At the DFT (r2SCAN) level, the (100) face of W2Al5 (space group #127) (4.6-Å-thick slab) shows a WF of 4.44 eV.
At the TASK level, Cd2ZnSeTe2 (space group I-4m2) shows a calculated band gap of 1.89 eV.
According to DFT (LDA), the (100) surface of Cu8In (space group I4/mmm) (7.8 Å film) (remark: doubtful: it includes the strain energy of another functional's geometry) has a surface energy σ of 2.18 J m⁻².
At the r2SCAN+rVV10 level, Pb_In (site 2 of 2) in In2Ga4BP7 (space group #8) (1 in every 4 substituted) (remark: doubtful: it includes the strain energy of another functional's geometry) shows a substitution energy E_sub of 1.99 eV.